* amorphous InGaZnO4 of low density (4.75 g/cm³), O atom (neighbours Ga at 1.93 Å (which has 5 O), In at 2.09 Å (5 O), In at 2.11 Å (6 O), In at 2.16 Å (6 O); 3.86 Å from the defect) at interstitial H (charge -1; as H on metal; nearest metals In at 1.9 Å, Zn at 1.9 Å, In at 2.3 Å, Ga at 3.1 Å and In at 3.3 Å): HSE06 on r²SCAN geometries (remark: such values missed their lab check; a learned potential made the glass; usually not the lowest form at this charge; includes a lasting rearrangement of the glass) ¹⁷O quadrupolar coupling constant C_Q -1.94 MHz, asymmetry η_Q of the quadrupole coupling tensor 0.61
* reaction TaCl2(NH2)(g) + e⁻ → TaCl2(g) + NH2⁺(g) + 2e⁻: ωB97M-V//ωB97X-D3(BJ) (remark: not checked against measurements; a ground state's spin is unsure; spin-contaminated) 0 K thermochemical limit for the reaction 15.67 eV
* pair of neutral Ar and La atoms in vacuum, lowest electronic state found, relative to the separate atoms: scalar-relativistic Hartree-Fock (remark: not checked against measurements) energy relative to the separated atoms at R = 3.25 Å 0.237 eV, energy relative to the separated atoms at R = 3.5 Å 0.157 eV
* bare copper(111), reaction Ru(tmm)(CO)3 → Ru(CO)3* + tmm* (Ru(tmm)(CO)3 = tricarbonyl(trimethylenemethane)ruthenium) at a full inhibitor layer of 1-octanethiol (bound by OctSH → C8H17S* + ½ H2; 6.1 per nm²), 1.48 nm² cell: optB88-vdW//r²SCAN+rVV10 (remark: not checked against measurements; from a constrained structure, not a true saddle; the inhibitors move aside, over an unknown barrier) saddle-point energy relative to the isolated reactants 8.65 eV, activation barrier from the adsorbed state 9.11 eV, ΔE‡ shift of the TS level by the inhibitor (inhibited − uninhibited, best site on each) 8.75 eV